{"formula": "dried amorphous SiO2, with strained, exposed Si and 1.4 free OH per nm²", "case": "surface O atom (bonded to Si, and to C of the adsorbate; 1.8 Å below the adsorbate-free surface's top heavy atom) beside reacted CoCp(CO)2 (inserted into a surface Si-O bond), coverage 0.69 per nm²", "xc": "r²SCAN on r²SCAN+rVV10 geometries", "remark": "one small patch, and a learned potential made the glass; the surface is metastable, as it has a lower form; other products may be lower", "Bader charge of O (ground state) [e]": -1.38, "Bader charge of O (with the core hole, counting its charge) [e]": -0.81}
{"formula": "gas-phase ion-pair formation e⁻ + AcOMe → CH3CO⁺ + OCH3⁻ + e⁻", "case": "parent molecule: methyl acetate", "xc": "ωB97M-V//ωB97X-D3(BJ)", "remark": "not checked against measurements", "thermochemical threshold energy at 0 K [eV]": 9.66}